Crystal  Symmetry  Case  Method  Density of states within about 0.2 eV of the Fermi level [states/eV per atom]  Energy relative to the unstrained cell [meV/atom]  Uniaxial stress, positive in tension [GPa]
Rh2CdHg3  Cmmm  -3% uniaxial strain along [010]  SOGGA11  0.419  4.217  -2.038